formula & case & functional & remark & result \\
\hline
β-trisilicon tetranitride & antisite silicon on the nitrogen sublattice paired with a titanium substitutional on silicon, charge +3, spin 1, on the N site with 3 Si at a mean 1.74 Å, about Cs symmetry, nucleus: Ti with 6 N at 2.47 to 2.61 Å and 3 Si at 2.71 to 2.80 Å, part of the defect and with the most spin & r²SCAN on HSE06 geometries & not checked against measurements & quadrupole coupling eQVzz/h of ⁴⁷Ti 18.4 MHz \\
bare α-Al2O3(0001) & ordered monolayer of the carboxylic acid C5H10O2 (R-COOH → RCOO* + H*, R = butyl, H* on a surface anion), 3.41 molecules per nm², 2 per cell & rev-vdW-DF2 & - & mean number of bonds to the surface 1.5 per molecule \\
Mo(110), with half a layer of O in threefold hollows (2×1) & one impact of a neutral 25 eV Xe atom, incident along the normal, on a line that passes 0.97 Å from Mo 0.1 Å below the top and 1.70 Å from Mo at the top, slab at 0 K, depths below the host's highest atom, negative above it & r²SCAN molecular dynamics & one trajectory, not a mean & kinetic energy of the projectile (at 1.3 fs) 25.06 eV; kinetic energy of the projectile (at 11.6 fs) 25.07 eV; kinetic energy of the projectile (at 22.3 fs) 24.90 eV; kinetic energy of the projectile (at 33.1 fs) 24.04 eV; kinetic energy of the projectile (at 44.3 fs) 19.35 eV; kinetic energy of the projectile (at 52.2 fs) 10.87 eV \\
AsH3 on rutile TiO2(110) with a chlorinated surface of 2.6 terminal and 2.6 bridging Cl per nm² & 0.87 intact molecules per nm² & RPBE-D3//r²SCAN+rVV10 & not checked against measurements; depends on the slab's thickness & adsorption energy (negative if bound) -0.72 eV \\